Simulation summary

crystal; case; theory; remark; result
freestanding HfO2 membrane with (100) faces and 6 cation layers, derived from the polar oIII polymorph (Pca2_1); polar axis c, with 3 H2O taken up on each face per 25 Å² cell; one-shot HSE06 on r2SCAN+rVV10 orbitals and geometries; "not checked against measurements; some molecules are loosely bound and turn easily; sensitive to the arrangement of H; the k-mesh can miss a band edge"; "electron affinity χ referenced to the bulk CBM on the side with the higher vacuum level 0.95 eV; electron affinity E_vac − EC (bulk EC, lower of the two faces' vacuum levels) 0.91 eV"
4H-SiC; arsenic dopant on a silicon site adjacent to a carbon vacancy, 4H polytype, charge +2, spin 1/2, on the hexagonal site of C and the hexagonal site of Si, about C3v symmetry, nucleus: Si with 3 C at 1.84 to 1.85 Å, 3.18 Å from the atom with the most spin, mean of 3 alike; PBEsol on HSE06 geometries; -; spin-up minus spin-down electron count in the atom's Voronoi cell 0.103 electrons
the reaction cyclo[C(C(C)(CH3))CCC(CH2)CHCH]* + O* → cyclo[C(C(C)(CH3))CCC(CH)CHCH]* + OH* on Ru(0001); -; rev-vdW-DF2; this method missed its lab check; reaction barrier referenced to the separately adsorbed reactants 1.63 eV
vapor-phase conversion of SiH2I2 and SiH3N(CH3)2 into SiHI2N(CH3)2 and SiH4 by exchange of ligands; -; ωB97X-D3(BJ); -; "distance between the Si and H atoms of the reacting bond in the first reactant 1.48 Å; Mayer bond order in reactant 1 of the Si–H bond involved in the reaction 0.94; Hirshfeld stockholder charge of the first reactant's silicon atom 0.24 e; length of the reacting Si–N bond in the second reactant 1.72 Å; MBO(Si–N) for the reacting bond in the second reactant 1.11; silicon partial charge in reactant 2 (Hirshfeld scheme) 0.34 e"